First-principles data

With r2SCAN, we obtain for Na₃Pt₇B₂ (space group No. 166) a r2SCAN electron-phonon resistivity at 300 K in the lowest-resistivity direction of 16.72 micro-ohm cm.

With HSE06's gap, shifted by Allen-Heine-Cardona theory (r²SCAN) and a learned potential's expansion (of a structure that only it relaxed), we obtain for CaZn₂P₂ (space group No. 164) a band gap at 300 K using r2SCAN phonons of 1.43 eV.